Simulation summary

HfO2 in Pca21, Zr on Hf's site next to Zr on Hf's site, charge -1, spin 1/2, about C1 symmetry, nucleus: Hf with 7 O at 2.05 to 2.21 Å, 3.4 Å from the atom with the most spin | PBEsol on HSE06 geometries (remark: the electron may be partly the host's own) | integrated spin magnetization in the atom's Voronoi volume 0.039 electrons
α-Al2O3, C_O-Cl_O pair, charge 0, spin 1/2, about C1 symmetry, nucleus: Al with 5 O at 1.78 to 2.03 Å and 1 Cl at 2.28 Å, 4.86 Å from the atom with the most spin | HSE06 | integrated spin magnetization in the atom's Voronoi volume 0.014 electrons | Ns↑ − Ns↓ in the atom's PAW sphere 0.002 electrons | integrated p spin density inside the atomic PAW sphere 0.004 electrons | integrated d spin density inside the atomic PAW sphere 0.002 electrons
diamond cubic Si, defect pair of a gold substitutional and vanadium in an interstitial position, charge +1, spin 1/2, about C2v symmetry, nucleus: Si with 4 Si at 2.33 to 2.42 Å and 1 V at 2.47 Å, 2.47 Å from the atom with the most spin, mean of 2 alike | PBEsol on HSE06 geometries (remark: the ground state is unsure; may be spin-contaminated) | integrated spin magnetization in the atom's Voronoi volume 0.041 electrons
zircon-type HfSiO4, Si_Hf-V_Hf pair, charge -1, spin 1/2, about C1 symmetry, nucleus: Si with 4 O at 1.59 to 1.67 Å, part of the defect, 3.94 Å from the atom with the most spin | PBEsol on HSE06 geometries | integrated spin magnetization in the atom's Voronoi volume 0.000 electrons
zinc blende Si0.5Ge0.5, Co_Si, an ordered alloy, charge 0, spin 1/2, about C3v symmetry, nucleus: Ge with 1 Co at 2.35 Å and 3 Si at 2.40 Å, 2.35 Å from the atom with the most spin | DD-PBE0 on HSE06 geometries (remark: may be spin-contaminated) | integrated spin magnetization in the atom's Voronoi volume 0.078 electrons
ZrSiO4 in I41/amd, No. 141, F_O-P_Si pair, charge +1, spin 1/2, about Cs symmetry, nucleus: Si with 4 O at 1.63 to 1.65 Å, 2.72 Å from the atom with the most spin | r2SCAN on HSE06 geometries (remark: this charge is never the stable one) | integrated spin magnetization in the atom's Voronoi volume 0.019 electrons
4H-SiC, B_C-Mg_Si pair, 4H polytype, charge 0, spin 1/2, on the hexagonal site of Si and the quasi-cubic site of C, about C1 symmetry, nucleus: C with 3 Si at 1.86 Å and 1 Mg at 2.15 Å, with the most spin | r2SCAN on HSE06 geometries (remark: this charge is never the stable one) | integrated spin magnetization in the atom's Voronoi volume 0.402 electrons
monoclinic ZrO2, Al_Zr-Al_Zr pair, charge -1, spin 1/2, about C1 symmetry, nucleus: Zr with 7 O at 2.09 to 2.25 Å, 3.42 Å from the atom with the most spin | HSE06 (remark: this charge is never the stable one) | integrated spin magnetization in the atom's Voronoi volume -0.003 electrons | Ns↑ − Ns↓ in the atom's PAW sphere -0.001 electrons | integrated d spin density inside the atomic PAW sphere -0.002 electrons
hexagonal La2O3, Hf_La-Hf_La pair, charge -1, spin 1/2, about C1 symmetry, nucleus: La with 7 O at 2.35 to 3.13 Å, 3.65 Å from the atom with the most spin | DD-PBE0 on HSE06 geometries (remark: this charge is never the stable one; the cell is far too small for this state) | integrated spin magnetization in the atom's Voronoi volume 0.131 electrons
zinc-blende GaP in F-43m, N on P's site next to interstitial H, charge 0, spin 1/2, about C3v symmetry, nucleus: P with 4 Ga at 2.36 Å, 4.32 Å from the atom with the most spin, mean of 3 alike | r2SCAN on HSE06 geometries | integrated spin magnetization in the atom's Voronoi volume -0.001 electrons
cubic Y2O3, Ca_Y-Si_Y pair, charge -1, spin 1/2, on the Y site with 6 O at a mean 2.28 Å and the Y site with 6 O at a mean 2.28 Å, about C1 symmetry, nucleus: Si with 4 O at 1.66 to 1.70 Å, part of the defect, 3.75 Å from the atom with the most spin | r2SCAN on HSE06 geometries (remark: this charge is never the stable one) | integrated spin magnetization in the atom's Voronoi volume 0.005 electrons
zinc blende GaAs, Ga_As-Zn_Ga pair, charge 0, spin 1/2, about Cs symmetry, nucleus: Ga with 3 Ga at 2.40 to 2.50 Å, part of the defect and with the most spin | PBEsol on HSE06 geometries (remark: probably depends on the cell's size) | integrated spin magnetization in the atom's Voronoi volume 0.167 electrons
α-quartz SiO2 in P3221, Ge on Si's site next to interstitial Cu, charge +2, spin 1/2, about C1 symmetry, nucleus: Si with 4 O at 1.57 to 1.69 Å, 2.75 Å from the atom with the most spin | DD-PBE0 on HSE06 geometries | integrated spin magnetization in the atom's Voronoi volume 0.000 electrons
diamond-cubic Ge, C_Ge-V_Ge pair, at the measured lattice, charge -3, spin 1/2, about Cs symmetry, nucleus: Ge with 1 C at 1.99 Å and 3 Ge at 2.49 to 2.51 Å, 1.99 Å from the atom with the most spin, mean of 3 alike | HSE06 | integrated spin magnetization in the atom's Voronoi volume -0.012 electrons | Ns↑ − Ns↓ in the atom's PAW sphere -0.004 electrons | integrated p spin density inside the atomic PAW sphere -0.019 electrons | integrated d spin density inside the atomic PAW sphere 0.010 electrons
ordered Hf0.5Zr0.5O2 in Pc, No. 7, Sc_Hf-V_O pair, polar orthorhombic phase, Hf and Zr in alternate (001) planes, charge +2, spin 1/2, on the O site with 2 Hf and 1 Zr at a mean 2.11 Å, about C1 symmetry, nucleus: Hf with 7 O at 2.06 to 2.26 Å, 3.16 Å from the atom with the most spin | HSE06 | integrated spin magnetization in the atom's Voronoi volume -0.004 electrons | integrated d spin density inside the atomic PAW sphere -0.004 electrons
alpha-GaN, Pd_Ga, charge 0, spin 3/2, about C3v symmetry, nucleus: Ga with 4 N at 1.93 to 1.95 Å, 3.2 Å from the atom with the most spin, mean of 3 alike | PBEsol on HSE06 geometries | integrated spin magnetization in the atom's Voronoi volume 0.008 electrons